Computed values

## alpha-cristobalite SiO2 (101) surface carrying 4.9 × 10¹⁴ single silanols/cm², band of the O-H stretch of OH bonded to Hf (the 2nd highest in wavenumber of 3 such; one mode per cell) at the reacting site after the step O-Hf(C5H5)(OH)2* + H2O → O-Hf(OH)3* + CpH (earlier: HfCp(NMe2)3 binds at O-H and loses NMe2 as HNMe2, then H2O replaces the grafted group's NMe2 with OH, releasing HNMe2 (twice)), 1.6 nm² surface cell
PBEsol results
remark: such values missed their lab check in r2SCAN+rVV10; the product may have lower forms
vibrational frequency in the harmonic approximation: 3766 cm^-1